1. barium gallium aluminum sulfide BaGaAlS4 (space group P4/nbm): r²SCAN+D4 hole effective mass mh* harmonically averaged over directions 0.755 m_e
2. HgMg2SSe2 (space group P3m1): r²SCAN hole effective mass mh* harmonically averaged over directions 0.314 m_e
3. Al4NP2As (space group Pmm2): GGA-PBEsol (remark: doubtful) hole effective mass mh* harmonically averaged over directions 0.367 m_e
4. Zn4Cd2Te5Se (space group Cm): HISS hole effective mass mh* harmonically averaged over directions 0.304 m_e, energy of mixing ΔE_mix (reference states: Cd6Te5Se and Zn6Te5Se, both in space group Cm) 12.02 meV/atom
5. Li2RbPSeS3 (space group Cm): GGA-PBEsol hole effective mass mh* harmonically averaged over directions 1.328 m_e, arithmetic mean of the Voigt and Reuss shear moduli 14.27 GPa, modulus of elasticity (Hill average) 36.71 GPa, highest zone-center phonon frequency of the computed cell 533.4 cm-1, energy of mixing ΔE_mix (reference states: Li2RbPS4 and Li2RbPSe4, both in space group I-42m) 2.185 meV/atom, polycrystalline Poisson's ratio ν (Hill average) 0.286
6. lanthanum yttrium copper sulfide LaYCu2S4 (space group P-3m1): r²SCAN hole effective mass mh* harmonically averaged over directions 0.757 m_e
7. sodium indium telluride NaInTe2 (space group I-42d): TASK hole effective mass mh* harmonically averaged over directions 0.627 m_e
8. Hf4ZrS5Se5 (space group P3m1): rVV10 (remark: doubtful: the gap is so narrow that the bands may be inverted) hole effective mass mh* harmonically averaged over directions 0.268 m_e
9. InGa6P4Sb3 (space group Cm): r²SCAN+D3(BJ)-ATM hole effective mass mh* harmonically averaged over directions 0.147 m_e
10. palladium platinum tin sulfide PdPtSn2S8 (space group P-1): GGA-PBEsol hole effective mass mh* harmonically averaged over directions 0.616 m_e
11. indium gallium arsenide In2Ga5As7 (space group I-4m2): r²SCAN hole effective mass mh* harmonically averaged over directions 0.087 m_e
12. In2Ga3P4Sb (space group Cm): r²SCAN hole effective mass mh* harmonically averaged over directions 0.169 m_e, highest zone-center phonon frequency of the computed cell 363.8 cm-1, energy of mixing ΔE_mix (reference states: In5P4Sb and Ga5P4Sb, both in space group Cm) 8.828 meV/atom
13. barium bismuth sulfide Ba2Bi2S5 (space group C2/m): AM05 hole effective mass mh* harmonically averaged over directions 0.357 m_e
14. calcium tin selenide Ca2SnSe3 (space group P-3m1): GGA-PBEsol hole effective mass mh* harmonically averaged over directions 0.329 m_e, arithmetic mean of the Voigt and Reuss shear moduli 31.66 GPa, modulus of elasticity (Hill average) 79.17 GPa, elastic modulus C11 90.13 GPa, elastic modulus C12 27.15 GPa
15. Ba2SrCaS4 (space group P2/m): LDA (VWN) hole effective mass mh* harmonically averaged over directions 0.555 m_e
16. CdSnSiO5 (space group C2/c): r²SCAN+D3(BJ)-ATM (remark: doubtful) hole effective mass mh* harmonically averaged over directions 3.490 m_e
17. KNa5H4F2 (space group Cmmm): vdW-DF-cx hole effective mass mh* harmonically averaged over directions 1.484 m_e, energy of mixing ΔE_mix (reference states: K3H2F and Na3H2F, both in space group I4/mmm) 23.57 meV/atom
18. Cd5HgSe3Te3 (space group P3m1): TASK hole effective mass mh* harmonically averaged over directions 0.282 m_e
19. AgAuAlAsS4 (space group P1): HSE (remark: doubtful: it relaxed to a cell whose proportions differ from the given one's by over 8%) hole effective mass mh* harmonically averaged over directions 1.343 m_e, arithmetic mean of the Voigt and Reuss shear moduli 10.43 GPa, modulus of elasticity (Hill average) 26.62 GPa, highest zone-center phonon frequency of the computed cell 509.4 cm-1, polycrystalline Poisson's ratio ν (Hill average) 0.277, longitudinal wave speed cL in a polycrystal 2.665 km/s
20. Ga3AlAsSbP2 (space group Pmm2): r²SCAN (remark: doubtful) hole effective mass mh* harmonically averaged over directions 0.304 m_e
21. Hg2PI2 (space group P-1): rVV10 hole effective mass mh* harmonically averaged over directions 0.967 m_e, arithmetic mean of the Voigt and Reuss shear moduli 8.82 GPa, modulus of elasticity (Hill average) 22.98 GPa, polycrystalline Poisson's ratio ν (Hill average) 0.302, longitudinal wave speed cL in a polycrystal 2.132 km/s
22. ScGaSb2S6 (space group Pm): r²SCAN (remark: doubtful: it relaxed to a cell whose proportions differ from the given one's by over 8%) hole effective mass mh* harmonically averaged over directions 0.838 m_e, arithmetic mean of the Voigt and Reuss shear moduli 12.54 GPa, modulus of elasticity (Hill average) 31.43 GPa, polycrystalline Poisson's ratio ν (Hill average) 0.253, longitudinal wave speed cL in a polycrystal 3.291 km/s
23. Rb2LaBiTeS3 (space group Pm): r²SCAN (remark: doubtful) hole effective mass mh* harmonically averaged over directions 1.224 m_e
24. ZnSiSb2 (space group I-42d): MGGAC hole effective mass mh* harmonically averaged over directions 0.209 m_e